Computed values

pristine IrO$_2$(110) surface, etch step CF4(g) → CF3 (on 1 Ir and 1 O) + F (on 1 Ir) (CF4 breaking its C-F bond), cell area 1.20 nm²
functional: r²SCAN+rVV10
remark: a structure isn't fully relaxed
ΔE$_{ZPE}$ for the barrier measured from the adsorbed state: -0.04 eV
zero-point vibrational energy correction to the TS energy, with separated reactants as the zero of energy: -0.01 eV

wurtzite-type ZnO with magnesium on 50% of the cation sites, segregated to every second (0001) plane, Zn$_{24}$Mg$_{24}$O$_{48}$ supercell, zero stress
functional: DFT (r2SCAN)
remark: the same calculation in r2SCAN+rVV10 missed its lab check
ε$_∞$,⊥: 3.44
electronic contribution-only relative permittivity ε$_∞$,33, 3 ∥ c: 3.42

aqueous [Ga(H2O)5-OH2]³⁺, starting species, no attack yet on the dash-marked bond
functional: ωB97M-V/SMD//B3LYP-D4
remark: continuum solvation is poor at so high a charge
WBI of the Ga–O bond to the leaving group: 0.40
partial charge on the central Ga from IAO population analysis: 1.45 e
charge of the departing O atom in the intrinsic atomic orbital basis: -0.66 e
E(HOMO): -13.334 eV
LUMO energy (may be a diffuse state): 0.027 eV

gas-phase dissociative ionization e⁻ + AlMe2(NHtBu) → AlMe2 + NHtBu⁺ (rearranged) + 2 e⁻
functional: r²SCAN-D4//ωB97X-D3(BJ)
remark: not checked against measurements
thermochemical threshold E$_{th}$(0 K): 9.13 eV

free-standing wz-AlN(11-20) (bulk space group P6_3mc, thickness of 7 cation layers), no adsorbates
functional: r²SCAN on r²SCAN+rVV10 geometries
remark: not checked against measurements
surface formation energy (mean of both faces): 2.5 J/m^2
total energy with respect to the bulk wurtzite structure (space group P63mc): 605.5 meV per cation
magnitude of the vacuum-level offset between the two faces: 0.00 eV

the gas-phase reaction ZnH(OSiMe3) → Zn + SiMe3(OH)
functional: ωB97M(2)//PBE0-D3(BJ)
remark: not checked against measurements
one-step activation enthalpy at 298 K: 290.2 kJ/mol

NbSi2 in P6222, randomly placed Nb vacancies, 5.8 per 100 lattice sites, or 17% of the Nb sites, atoms at rest, averaged over directions
functional: r²SCAN + Kubo-Greenwood on PBEsol geometries
remark: not checked against measurements
ρ$_{res}$: 205 μΩ-cm
ratio of residual resistivity ρ$_0$ to defect content: 35 μΩ cm per % of sites

gas-phase ion-pair formation e⁻ + InCl2(OPh) → InCl(OPh)⁺ (rearranged) + Cl⁻ + e⁻
functional: r²SCAN-D4//ωB97X-D3(BJ)
remark: not checked against measurements
thermochemical threshold E$_{th}$(0 K): 7.54 eV

gas-phase reaction Al(SiH3)3 → Al(SiH3)2 + SiH3
functional: a collision-limit estimate on ωB97M-V//PBE0-D3(BJ)
remark: not checked against measurements
log10 of the upper limit to the high-pressure-limit rate constant (s⁻¹) at 200 °C: -14.1
log10 of the upper limit to the high-pressure-limit rate constant (s⁻¹) at 300 °C: -8.7
log10 of the upper limit to the high-pressure-limit rate constant (s⁻¹) at 400 °C: -4.8

Σ33(225)[1-10] symmetric tilt GB in fcc Al
functional: DFT (r2SCAN)
remark: not checked against measurements
ideal work of cleavage of the bulk crystal on the GB planes: 2.20 J/m^2

Pd$_3$Bi in Pmma, r2SCAN-optimized geometry, lattice parameters a > b > c
functional: LAK + Boltzmann transport with a constant relaxation time
remark: the same calculation in r2SCAN missed its lab check on Hall coefficients for a constant mean free path; a component's sign depends on the scattering that is assumed
295 K ordinary Hall coeff. (low field, B along a, − for electrons, + for holes): 0.807 ×10⁻¹⁰ m³/C
ordinary low-field Hall coefficient R$_H$ for B ∥ b at 295 K (negative for electrons): -7.17 ×10⁻¹⁰ m³/C
low-field ordinary R$_H$ (295 K, H ∥ c): -0.162 ×10⁻¹⁰ m³/C
ordinary R$_H$ at 295 K (low-field limit, directional average, negative if electron-like): -2.17 ×10⁻¹⁰ m³/C

polar orthorhombic ZrO$_2$ (space group 29) with a cation-site Ti fraction of 18.8%, σ = 0, Zr$_{26}$Ti$_6$O$_{64}$ SQS (one configuration), homogeneous P reversal through Pbcm, O anions traversing the metal planes
functional: DFT-LDA
remark: not checked against measurements
polarization reversal barrier: 85.3 meV per formula unit
energy of the switched state relative to the initial state, with the dopant sites unchanged: -1.4 meV per formula unit
P$_s$ = ΔP/2 along the c axis: 67.4 μC/cm2